(1 1 0)-oriented CaMoO₄ surface (I4₁/amd, no. 141), 7.8 Å thick film
functional: HSE06 hybrid DFT
avg. NN distance r_NN: 1.850 Å
film thickness (nucleus to nucleus): 7.205 Å
minimum interatomic distance: 1.746 Å

(1 0 0)-oriented Ta₈Ti surface (I4/mmm, no. 139), 4.9 Å thick film
functional: r2SCAN meta-GGA
avg. NN distance r_NN: 2.725 Å
film thickness (nucleus to nucleus): 2.848 Å
minimum interatomic distance: 2.715 Å

LaIrSn3, (100) film, about 10 Å thick (on the ordered crystal's own axes), with Cd for the outermost Sn
functional: DFT (PBEsol)
avg. NN distance r_NN: 2.736 Å
z_max − z_min of the atomic positions: 8.407 Å
nearest-neighbor distance between a substituted site and the rest of the film: 2.660 Å

(0 0 1)-oriented CrIr₄ surface (I4/m, no. 87), 5.7 Å thick film
functional: r2SCAN meta-GGA
avg. NN distance r_NN: 2.617 Å
film thickness (nucleus to nucleus): 3.890 Å
minimum interatomic distance: 2.592 Å

(1 1 0)-oriented AgGaMgPt surface (F4̄3m, no. 216), 8.9 Å thick film
functional: r2SCAN meta-GGA
avg. NN distance r_NN: 2.655 Å
film thickness (nucleus to nucleus): 7.857 Å
minimum interatomic distance: 2.509 Å

(1 1 0)-oriented chalcopyrite MgSb₂Sn surface, 4.6 Å thick film
functional: HSE06 hybrid DFT
avg. NN distance r_NN: 2.738 Å
film thickness (nucleus to nucleus): 3.305 Å
minimum interatomic distance: 2.719 Å

(1 0 0)-oriented CaCs₂I₄ surface (I4/mmm, no. 139), 12.1 Å thick film
functional: HSE06 hybrid DFT
avg. NN distance r_NN: 3.305 Å
film thickness (nucleus to nucleus): 9.759 Å
minimum interatomic distance: 3.046 Å

(1 1 0)-oriented Fe₂Pt₂V surface (C2/m, no. 12), 9.5 Å thick film
functional: DFT (PBEsol)
remark: doubtful
avg. NN distance r_NN: 2.554 Å
film thickness (nucleus to nucleus): 8.733 Å
minimum interatomic distance: 2.514 Å

(1 1 1)-oriented Bi₂Mg₆N surface (Fm3̄m, no. 225), 15.6 Å thick film
functional: r2SCAN meta-GGA
avg. NN distance r_NN: 2.405 Å
film thickness (nucleus to nucleus): 13.27 Å
minimum interatomic distance: 2.174 Å

(0 1 0)-oriented RhRuTe₄ surface (P2₁/c, no. 14), 12.8 Å thick film
functional: r2SCAN meta-GGA
avg. NN distance r_NN: 2.614 Å
film thickness (nucleus to nucleus): 11.35 Å
minimum interatomic distance: 2.516 Å

(1 0 0)-oriented Co₅TaV₂ surface (I4/mmm, no. 139), 5.4 Å thick film
functional: DFT (PBEsol)
avg. NN distance r_NN: 2.368 Å
film thickness (nucleus to nucleus): 3.781 Å
minimum interatomic distance: 2.309 Å

(1 0 0)-oriented MoNNb surface (P4/nmm, no. 129), 9.2 Å thick film
functional: r2SCAN meta-GGA
avg. NN distance r_NN: 2.110 Å
film thickness (nucleus to nucleus): 7.731 Å
minimum interatomic distance: 1.997 Å

LuSbI6 (C2), sheet, 3 layers
functional: HSE06+D3
avg. NN distance r_NN: 2.988 Å
z_max − z_min of the atomic positions: 17.86 Å
average layer-to-layer distance: 7.191 Å

(0001)-oriented hcp Er surface, 8.6 Å thick film
functional: DFT (PBEsol)
avg. NN distance r_NN: 3.505 Å
film thickness (nucleus to nucleus): 5.710 Å
minimum interatomic distance: 3.505 Å

(1 1 0)-oriented Ca₂Ge₃O₈ surface (C2/m, no. 12), 10.3 Å thick film
functional: HSE06 hybrid DFT
avg. NN distance r_NN: 1.870 Å
film thickness (nucleus to nucleus): 9.801 Å
minimum interatomic distance: 1.694 Å

(0 0 1)-oriented PtRhSr₄ surface (C2/c, no. 15), 5.6 Å thick film
functional: r2SCAN meta-GGA
avg. NN distance r_NN: 2.925 Å
film thickness (nucleus to nucleus): 3.785 Å
minimum interatomic distance: 2.683 Å

(1 0 1)-oriented CaGa₄V₂ surface (I4/mmm, no. 139), 12.1 Å thick film
functional: r2SCAN meta-GGA
avg. NN distance r_NN: 2.563 Å
film thickness (nucleus to nucleus): 10.65 Å
minimum interatomic distance: 2.187 Å

(101̄1)-oriented Co₄Rh surface (R3̄m, no. 166), 4.4 Å thick film
functional: r2SCAN meta-GGA
avg. NN distance r_NN: 2.399 Å
film thickness (nucleus to nucleus): 3.593 Å
minimum interatomic distance: 2.347 Å

(1 0 0)-oriented AuCu₈ surface (I4/mmm, no. 139), 11.6 Å thick film
functional: r2SCAN meta-GGA
avg. NN distance r_NN: 2.482 Å
film thickness (nucleus to nucleus): 10.09 Å
minimum interatomic distance: 2.423 Å

(0 0 1)-oriented Sc₈Ta surface (I4/mmm, no. 139), 9.0 Å thick film
functional: r2SCAN meta-GGA
avg. NN distance r_NN: 2.924 Å
film thickness (nucleus to nucleus): 6.841 Å
minimum interatomic distance: 2.856 Å

(1 0 0)-oriented Al₂InPd₈ surface (C2/m, no. 12), 12.9 Å thick film
functional: r2SCAN meta-GGA
avg. NN distance r_NN: 2.538 Å
film thickness (nucleus to nucleus): 11.41 Å
minimum interatomic distance: 2.414 Å

(1 1 1)-oriented Ga₃Y surface (Pm3̄m, no. 221), 9.7 Å thick film
functional: r2SCAN meta-GGA
avg. NN distance r_NN: 2.903 Å
film thickness (nucleus to nucleus): 7.526 Å
minimum interatomic distance: 2.821 Å

Y4SiAs2Se (I-4m2), (100) surface, 14.3 Å film
functional: r2SCAN meta-GGA
avg. NN distance r_NN: 2.861 Å
film thickness (nucleus to nucleus): 11.83 Å
minimum interatomic distance: 2.788 Å

(101̄1)-oriented Ge₂Mn₃ surface (R3̄m, no. 166), 12.6 Å thick film
functional: DFT (PBEsol)
remark: doubtful
avg. NN distance r_NN: 2.412 Å
film thickness (nucleus to nucleus): 11.78 Å
minimum interatomic distance: 2.312 Å

Li2RaGeSe4 (I-42m), (100) surface, 10.5 Å film
functional: HSE06 hybrid DFT
avg. NN distance r_NN: 2.537 Å
film thickness (nucleus to nucleus): 9.880 Å
minimum interatomic distance: 2.336 Å

(1 1 0)-oriented AlTaTiW surface (P4mm, no. 99), 6.9 Å thick film
functional: r2SCAN meta-GGA
avg. NN distance r_NN: 2.719 Å
film thickness (nucleus to nucleus): 4.912 Å
minimum interatomic distance: 2.680 Å

VMo (Fd-3m), (110) surface, 10.8 Å film
functional: r2SCAN meta-GGA
avg. NN distance r_NN: 2.601 Å
film thickness (nucleus to nucleus): 8.547 Å
minimum interatomic distance: 2.583 Å

(1 0 0)-oriented CGe₃Sn₂ surface (Imm2, no. 44), 7.8 Å thick film
functional: r2SCAN meta-GGA
avg. NN distance r_NN: 2.174 Å
film thickness (nucleus to nucleus): 6.714 Å
minimum interatomic distance: 1.875 Å

Co2AlGe2 (P-3m1), (0001) surface, 4.7 Å film
functional: r2SCAN meta-GGA
avg. NN distance r_NN: 2.383 Å
film thickness (nucleus to nucleus): 3.167 Å
minimum interatomic distance: 2.367 Å

(1 0 0)-oriented AsGa₂Sb surface (Pmn2₁, no. 31), 6.2 Å thick film
functional: HSE06 hybrid DFT
avg. NN distance r_NN: 2.504 Å
film thickness (nucleus to nucleus): 4.848 Å
minimum interatomic distance: 2.433 Å

(1 1 0)-oriented CoPdPt₄ surface (P4/mmm, no. 123), 3.8 Å thick film
functional: r2SCAN meta-GGA
avg. NN distance r_NN: 2.619 Å
film thickness (nucleus to nucleus): 1.952 Å
minimum interatomic distance: 2.548 Å

(1 0 0)-oriented CuPt₂Y surface (I4/mmm, no. 139), 4.1 Å thick film
functional: r2SCAN meta-GGA
avg. NN distance r_NN: 2.730 Å
film thickness (nucleus to nucleus): 2.576 Å
minimum interatomic distance: 2.693 Å